- amorphous In-Ga-Zn oxide (In:Ga:Zn = 1:1:4), O atom (bonded to 4 Zn; 3.18 Å from the defect) at an O vacancy holding one H (charge +1; as H on metal; the missing O was bonded to 1 Ga and 2 Zn; nearest metals Ga at 1.8 Å, Zn at 2.1 Å, Zn at 2.8 Å, Zn at 3.2 Å and Zn at 3.3 Å): r2SCAN (remark: not checked against measurements; a learned potential made the glass; without the cell's charged background, about 0.2 eV higher per unit of positive charge; with the core hole its sign may differ) initial-state ΔBE(O 1s) vs. the O mean in the defect-free film 0.24 eV, initial-state O 1s core-level shift (CLS) from the same atom's binding energy in the pristine structure 0.16 eV
- clean Pt(111), adsorbed product of the step W(CO)5* → W(CO)4* + CO* (earlier: W(CO)6 dissociates at its bond to CO), coverage 0.94 × 10¹⁴ cm⁻²: r²SCAN on r²SCAN+rVV10 geometries (remark: the program warned about the relaxation's electronic state; the product may have lower forms) work function after adsorption 6.10 eV
- Pd(111) with 1.0 F per nm² on its terrace, etch step *Pd + *F → PdF(g) (the Pd is an adatom, and takes F from the terrace), 1.05 nm² cell: RPBE//r²SCAN+rVV10 (remark: not checked against measurements; a higher saddle may lie on the way; its electronic state is in doubt; the open-shell product is less sure) overall activation energy with desorption included, taken as the largest climb from any state to a later one 1.77 eV
- amorphous oxide of In and Ga in the atomic ratio 1:5, Ga atom (with a share of the trapped electrons; neighbours O at 1.96, 1.97, 2.00 and 2.05 Å; nearest metal Ga at 2.50 Å; 1.79 Å from the defect) at an O vacancy (charge 0; the missing O was bonded to 3 Ga; nearest metals Ga at 1.4 Å, Ga at 1.8 Å, Ga at 2.2 Å, Ga at 3.4 Å and Ga at 3.4 Å): HSE06 on r²SCAN geometries (remark: such values missed their lab check; a learned potential made the glass; the sign means little, as η is near 1) C_Q(⁷¹Ga) 11.7 MHz, electric field gradient asymmetry parameter 0.83
- amorphous In-Zn oxide (In:Zn = 1:2), Zn atom (neighbours O at 1.92, 1.99 and 2.00 Å; H at 1.75 Å; nearest metal Zn at 3.02 Å; 1.75 Å from the defect) at an O vacancy holding two H (charge 0; as two H on metals; the missing O was bonded to 1 In and 3 Zn; nearest metals Zn at 1.9 Å, Zn at 2.0 Å, In at 2.1 Å, Zn at 2.7 Å and Zn at 2.9 Å): r²SCAN ΔSCF (remark: not checked against measurements; a learned potential made the glass) ΔEB(Zn 2p) with respect to the pristine-film Zn average 0.72 eV
- O vacancy next to 2 substitutional N on 2 neighboring O sites, near the interface of amorphous HfO₂ on amorphous In₂O₃, at a depth of 0.0 Å in amorphous HfO₂ from interface 1: HSE06 (remark: one site in one model; one charge is only metastable; involves a charge at which two N have bonded as N2 or its anion; the defect moves or rebonds away from this site; includes a wider rearrangement of the stack; an unsure charge correction; its depth differs with its charge; this method missed its lab check) ε(+5/+3) − E_VBM, a-In₂O₃ 2.09 eV
- amorphous SiO₂ surface model (OH coverage = 4.1 nm⁻²), band of the Si-O stretch of OH bonded to Si (mixed with the Si-O stretch of O bonded to Ru and Si; the higher in wavenumber of 2 such; one mode per cell) at the reacting site after the step O-H* + O-Ru(EtCp)* → (O)2Ru* + EtCpH (earlier: Ru(EtCp)(dmpd) binds at O-H and loses dmpd as Hdmpd; dmpd = 2,4-dimethylpentadienyl), supercell cross-section 1.5 nm²: r²SCAN+rVV10 (remark: not checked against measurements; one small patch, and a learned potential made the glass; the product may have lower forms) surface-normal component of the infrared intensity per cell 0.1 km/mol
- a Si vacancy near the interface of SiO2 on the polar faces of 4H-SiC (model 3), 0.6 Å into the 4H-SiC from interface 1, the Si face, (0001), of 4H-SiC against SiO2, at a site bonded to 3 C + 1 O: r2SCAN (remark: one site in one model; a metastable level in HSE06; includes a wider rearrangement of the stack; the same calculation in HSE06 missed its lab check) Fermi level above the 4H-SiC VBM at which charge states -1 and -2 have equal formation energy 1.56 eV
- bixbyite indium oxide, N dopant on an O site (N_{O}), μ_tot(q = 0) = 1 μB, μ_tot(q = -1) = 0 μB: DD-r²SCAN + one-dimensional multiphonon theory with HSE06 coupling (remark: depends on where the coupling is taken; such values missed their lab check badly, and real capture can be far faster) electron trapping cross-section at 300 K, direct multiphonon mechanism, trap charge 0 before capture 1.5e-19 cm²
- α-Al2O3 [R-3c], interstitial Mo, charge +1, spin 1/2, about Ci symmetry, nucleus: Al with 6 O at 1.83 to 2.00 Å, 2.85 Å from the atom with the most spin, mean of 2 alike: HSE06 (remark: the isotropic part lacks core polarization) smallest-magnitude principal value of the ²⁷Al hyperfine tensor 3.64 MHz, principal ²⁷Al hyperfine coupling of second-largest magnitude 3.99 MHz, largest-magnitude principal component of A(²⁷Al) 5.49 MHz
- excess Hf atom in non-crystalline MoN, initially placed in the largest voids and relaxed, averaged over sites: RPBE on r²SCAN geometries (remark: the same calculation in r2SCAN missed its lab check; a learned potential made the glass; single hops understate the barrier to diffusion) single-hop diffusion barrier, easiest hop 1.52 eV, solution energy at the saddle point of the lowest-barrier hop, relative to bulk Hf -0.12 eV
- aluminum nitride (AlN), pair made of a C dopant on a N site and a C dopant on a N site (C_{N}–C_{N}), charge +3, spin 1/2, about Cs symmetry, nucleus: Al with 3 N at 1.81 to 2.19 Å, 2 C at 1.93 to 2.24 Å and 2 Al at 2.61 Å, 2.24 Å from the atom with the most spin: HSE06 net unpaired spin inside the atomic Voronoi polyhedron 0.104 electrons, l = 0 projected spin population in the atom's PAW sphere 0.016 electrons, local p-channel spin population (PAW-sphere projection) 0.034 electrons, Nd↑ − Nd↓ in the atom's PAW sphere 0.014 electrons
- (0001)-oriented wurtzite-type AlN between Ru(0001) electrodes at zero bias, 8 cation planes thick, hcp Ru strained to fit the film, abrupt single-domain model, with 1/3 N removed for each outermost cation at its top interface, polarized toward the top interface: r²SCAN+rVV10 (remark: not checked against measurements; includes any change in the interface's reconstruction) energy change from the stoichiometric interface (relative to N2 at 0 K, uncorrected) 3.45 eV per N removed
- single P adatom on bare CoSi2(111), ending in a Si-Co-Si trilayer: transition-state theory on RPBE (remark: the same calculation in r2SCAN+rVV10 missed its lab check on barriers; the prefactor is assumed, and may be tenfold off) hopping rate per path in the easiest direction at 25 °C 920000 s⁻¹, hopping rate per path in the easiest direction at 100 °C 2.7e+07 s⁻¹, hopping rate per path in the easiest direction at 250 °C 1.4e+09 s⁻¹, hopping rate per path in the easiest direction at 400 °C 1.3e+10 s⁻¹
- hydroxylated monoclinic ZrO2(001), with 7.5 bridging OH per nm², after replacing 7.5 OH per nm² by Br, 1.07 nm² cell: r²SCAN+rVV10 (remark: from a provisional projection) average Zr-O back-bond ICOHP before surface modification (bonds that stay intact, surface Zr that receives 2 added Br) -4.02 eV, final-state average ICOHP of the unbroken back bonds to O of surface Zr atoms having 2 added Br neighbors -4.64 eV
- transition state for the gas-phase protolysis reaction Ru(OH)₂Cl₂ + H₂O → Ru(OH)₃Cl + HCl, on the singlet potential energy surface: ωB97X-D3(BJ) absolute value of the imaginary frequency 1066 cm⁻¹, Hirshfeld charge of the first reactant fragment -0.10 e